First-principles data

At the AM05 level, SrMgSe₂ (space group P4/mmm) shows a mh* (harmonic average over directions) of 0.306 m_e.

At the LDA level, ordered Ge₀.₂₅Sn₀.₇₅S₁.₇₅Se₀.₂₅ (space group P3m1) (remark: doubtful: the gap is so narrow that the bands may be inverted) shows a mh* (harmonic average over directions) of 0.851 m_e.

According to rev-vdW-DF2, YNbO4 (space group P21) (-3% biaxial strain in the (001) plane) has a mh* (harmonic average over directions) of 1.720 m_e.

According to RPBE+D3, SiO2 (space group P6222) (remark: doubtful) has a mh* (harmonic average over directions) of 2.796 m_e.

At the optB88-vdW level, Al8Se5S3 (space group Pm) (+2.4% biaxial strain in the (001) plane, other dimensions held) shows a mh* (harmonic average over directions) of 0.497 m_e.

According to PBE, ordered Ge₀.₅Si₀.₅O₂ (space group F4̄3m) (on the lattice of SnSiO4) (remark: doubtful) has a mh* (harmonic average over directions) of 1.905 m_e.

At the LDA level, ScSbO₄ (space group Cmmm) shows a mh* (harmonic average over directions) of 1.682 m_e.

According to PBE, LuScSi₂O₇ (space group C2) has a mh* (harmonic average over directions) of 2.774 m_e.

According to r2SCAN, ordered In₀.₈₇₅Al₀.₁₂₅P₀.₈₇₅As₀.₁₂₅ (space group Pm) (+1% biaxial strain in the (001) plane) has a mh* (harmonic average over directions) of 0.196 m_e, a strain energy per atom of 2.271 meV per atom and an average in-plane stress (tensile positive) of 1.437 GPa.

According to r2SCAN, PbMoO5 (space group Amm2) has a mh* (harmonic average over directions) of 1.780 m_e.

According to PBEsol, NaBiPI (space group R3m) has a mh* (harmonic average over directions) of 0.444 m_e.

According to rev-vdW-DF2, demicheleite-(I) (BiSI) (-3% uniaxial strain along [100]) has a mh* (harmonic average over directions) of 1.131 m_e, a strain energy per atom of 3.030 meV per atom and a uniaxial stress (tension positive) of -1.022 GPa.